CrFe2Pd8 (space group C2/m), (001) surface, 11.6 Å film / r²SCAN+rVV10 (remark: not the ground state) / work function Φ: 4.49 eV
La2NiCuGe2 (lanthanum nickel copper germanide) (space group P-6m2) / SevenNet-l3i5 (machine-learned potential) / average volume per atom: 21.7 Å³ per atom
intermetallic Ba2SrAg (space group Pnma), (010) surface plane, slab thickness = 16.6 Å / HSEsol / density of states N(E) averaged over approximately E_F ± 0.2 eV: 1.123 states/eV per atom
Mg2Zn2Se3Te (space group Cm), (010) surface, 6.3 Å film / HISS / calculated band gap E_g: 3.52 eV